DFT results

formula & space group & functional & N(E) within ~0.4 eV of E$_{F}$ [states/eV per atom] \\
\hline
Sc-In-Ga compound Sc$_{6}$InGa$_{5}$ & Immm & HSE & 0.421 \\